Calculated properties

| formula | space group | system | theory | remark | result |
|---|---|---|---|---|---|
| hexagonal ZnO (zinc(II) oxide) | P63mc | wurtzite-type, pure shear stress on (0001) along [1-100] added to a fixed isotropic tension of 2 GPa, cell otherwise relaxed, stress and strain taken from the prestressed state | r²SCAN | - | normal strain ε_n across the shear plane at γ = 21% 0.4 %; normal strain ε_n across the shear plane at γ = 24.5% 0.4 %; normal strain ε_n across the shear plane at γ = 28% 0.4 %; normal strain ε_n across the shear plane at γ = 31.5% 0.4 %; normal strain ε_n across the shear plane at γ = 33.3% 0.4 %; normal strain ε_n across the shear plane at γ = 35% 0.3 % |
| CuAl2 | I4/mcm | C16 structure, in shear on (110) along [001], other stresses relaxed | r²SCAN | past the first instability in r2SCAN | normal strain ε_n across the shear plane at γ = 24.5% 4.9 % |
| monoclinic Cu6Sn5 | C2/c | η′-phase structure, axes b < c < a, β = 98°, in shear on (110) along [-110], other stresses relaxed | r²SCAN | - | normal strain ε_n across the shear plane at γ = 1.4% 0.0 %; normal strain ε_n across the shear plane at γ = 3.5% 0.0 %; normal strain ε_n across the shear plane at γ = 7% 0.1 %; normal strain ε_n across the shear plane at γ = 10.5% 0.6 %; normal strain ε_n across the shear plane at γ = 14% 1.2 %; normal strain ε_n across the shear plane at γ = 17.5% 1.8 % |
| PtAl2 | Fm-3m | fluorite-type structure, in biaxial tension in (110), equal strains in the plane, free along its normal | r²SCAN | - | out-of-plane strain at 0.8% biaxial strain -0.9 %; out-of-plane strain at 2% biaxial strain -2.4 %; out-of-plane strain at 3% biaxial strain -3.9 % |
| InAs | F-43m | in shear on (001) along [100], other stresses relaxed | r²SCAN | - | normal strain ε_n across the shear plane at γ = 21% 4.0 %; normal strain ε_n across the shear plane at γ = 24.5% 5.2 %; normal strain ε_n across the shear plane at γ = 28% 6.3 %; normal strain ε_n across the shear plane at γ = 29.8% 6.9 %; normal strain ε_n across the shear plane at γ = 30.6% 7.9 % |
| TiSi2 | Cmcm | C49 structure, axes a < c < b, in shear on (010) along [100], other stresses relaxed | r²SCAN | past the first instability in r2SCAN | normal strain ε_n across the shear plane at γ = 21% 4.6 %; normal strain ε_n across the shear plane at γ = 22.8% 5.2 %; normal strain ε_n across the shear plane at γ = 24.5% 5.3 % |
| tetragonal TiAl (titanium aluminide) | P4/mmm | L1_0 phase under (110) equibiaxial tension with the out-of-plane stress relaxed | r²SCAN | - | out-of-plane strain at 0.8% biaxial strain -0.5 %; out-of-plane strain at 2% biaxial strain -1.3 %; out-of-plane strain at 4% biaxial strain -2.4 % |
| cubic CdTe (cadmium telluride) | F-43m | under (001)[100] shear, all other stress components relaxed | r²SCAN | - | normal strain ε_n across the shear plane at γ = 21% 4.4 %; normal strain ε_n across the shear plane at γ = 24.5% 6.3 %; normal strain ε_n across the shear plane at γ = 25.8% 7.2 %; normal strain ε_n across the shear plane at γ = 26.5% 8.3 %; normal strain ε_n across the shear plane at γ = 26.9% 8.9 %; normal strain ε_n across the shear plane at γ = 27.4% 10.3 % |
| monoclinic Ni3Sn4 | C2/m | Ni3Sn4-type structure, axes b < c < a, β = 105°, in shear on (001) along [010], other stresses relaxed | r²SCAN | - | normal strain ε_n across the shear plane at γ = 17% 0.5 %; normal strain ε_n across the shear plane at γ = 17.5% 0.6 %; normal strain ε_n across the shear plane at γ = 17.9% 0.7 %; normal strain ε_n across the shear plane at γ = 18.4% 1.3 %; normal strain ε_n across the shear plane at γ = 19.2% 1.5 %; normal strain ε_n across the shear plane at γ = 21% 1.5 % |
| cubic BaF2 (barium fluoride) | Fm-3m | C1 fluorite lattice, fully relaxed shear along [110] on the (001) plane | r²SCAN | past the first instability in r2SCAN | normal strain ε_n across the shear plane at γ = 24.5% 1.8 %; normal strain ε_n across the shear plane at γ = 28% 2.8 %; normal strain ε_n across the shear plane at γ = 31.5% 4.1 % |
| cubic BAs (boron arsenide) | F-43m | (111)[11-2] shear superimposed on a constant hydrostatic tensile stress of 2 GPa, other stress components relaxed, stress and strain relative to the hydrostatic state | r²SCAN | - | normal strain ε_n across the shear plane at γ = 21% 1.0 %; normal strain ε_n across the shear plane at γ = 24.5% 1.1 %; normal strain ε_n across the shear plane at γ = 28% 1.2 %; normal strain ε_n across the shear plane at γ = 31.5% 1.2 %; normal strain ε_n across the shear plane at γ = 35% 1.2 %; normal strain ε_n across the shear plane at γ = 38.5% 1.3 % |
| cubic CdSe (cadmium selenide) | F-43m | under (111)[11-2] shear, all other stress components relaxed | r²SCAN | - | normal strain ε_n across the shear plane at γ = 1.4% 0.0 %; normal strain ε_n across the shear plane at γ = 3.5% 0.0 %; normal strain ε_n across the shear plane at γ = 7% -0.1 %; normal strain ε_n across the shear plane at γ = 10.5% -0.1 %; normal strain ε_n across the shear plane at γ = 14% -0.3 %; normal strain ε_n across the shear plane at γ = 17.5% -0.6 % |